Simulation summary

With DD-PBE0 on HSE06 geometries, we obtain for a silicon-on-carbon antisite complexed with a vanadium-on-silicon substitution in 4H-silicon carbide [No. 186] (4H polytype, charge -1, spin 1, on the quasi-cubic site of C and the quasi-cubic site of Si, about C3v symmetry, nucleus: C with 4 Si at 1.87 to 1.89 Å, 3.99 Å from the atom with the most spin, mean of 6 alike) a ¹³C Fermi contact term a of 4.73 MHz, a ¹³C anisotropic hyperfine parameter b (A∥ = a + 2b) of 0.52 MHz and an atomic spin population (Voronoi partitioning) of 0.008 electrons. With DD-PBE0 on HSE06 geometries, we obtain for a substitutional zinc dopant (Zn_C) in diamond (carbon) (charge +1, spin 3/2, about Td symmetry, nucleus: C with 4 C at 1.53 to 1.54 Å, 2.33 Å from the atom with the most spin, mean of 12 alike) a ¹³C Fermi contact term a of 7.63 MHz, a ¹³C anisotropic hyperfine parameter b (A∥ = a + 2b) of 1.91 MHz and an atomic spin population (Voronoi partitioning) of 0.040 electrons.